Computed values

* reaction Ir(Me-amd)* → Ir(CH3NC(CH3)NCH2)* + H* on Ir(111), Me-amd: N,N'-dimethylacetamidinate: RPBE//rev-vdW-DF2 E_a from the adsorbed reactant 1.29 eV